DFT results

monoclinic HfO2 (space group P21/c), N on O's site, threefold O site, charge -1
functional: hybrid DFT (HSE06)
nearest-neighbor N–Hf distance: 1.98 Å
bond-stretching force constant k between N and its nearest Hf neighbor: 13.4 eV/Å²
2nd shortest N-Hf interatomic distance around N: 2.00 Å
N–Hf stretching force constant for the 2nd nearest Hf atom: 11.0 eV/Å²
N–Hf distance (3rd nearest Hf atom): 2.05 Å
spring constant for stretching between nitrogen and the 3rd closest hafnium atom: 8.2 eV/Å²